DFT results

* H substituting for O in a TiN(001)/monoclinic HfO₂(010)/TiN(001) stack carrying 7.5 extra O atoms per nm², monoclinic HfO₂ region, 10.0 Å away from the last atomic plane of the electrode at interface 1, bonded to 3×Hf, 9.4×10¹³ cm⁻²: HSE06 hybrid DFT (remark: one site in one model; not checked against measurements) formation energy at the electrode's Fermi level (against H2 molecules and O2 molecules) 4.57 eV
* La on the Ru sublattice in an amorphous Al₂O₃ stack with Ru(0001) electrodes on both sides, topmost electrode plane facing the oxide at interface 1, 1 O + 9 Ru ligands, N_s = 10.5×10¹³ cm⁻²: r2SCAN meta-GGA (remark: one site in one model; not checked against measurements) formation energy at the electrode's Fermi level (against double hcp La and hcp Ru) -0.79 eV